Simulation summary

* amorphous SiO2 with 4.1 OH per nm², (tert-butyl)(dimethylamino)dimethylsilane adsorbed, 1.45 nm² cell: r2SCAN+rVV10 (remark: one patch of a glass that a learned potential made; the slab has a lower form) shortest N–H distance between the molecule and the surface (N in the molecule, H in the surface) 1.64 Å, percentage elongation of the most stretched Si-N bond of the adsorbate 4 %, adsorbate net charge from Bader analysis 0.11 e
* amorphous Si₃N₄ with 4.3 NH₂ and 4.3 NH per 100 Å² of surface, hexamethyldisilazane adsorbed, 1.16 nm² supercell: r2SCAN+rVV10 (remark: one patch of a glass that a learned potential made; the slab has a lower form) shortest N–H distance between the molecule and the surface (N in the molecule, H in the surface) 2.26 Å, shortest H–N distance between the molecule and the surface (H in the molecule, N in the surface) 2.38 Å, adsorbate net charge from Bader analysis -0.01 e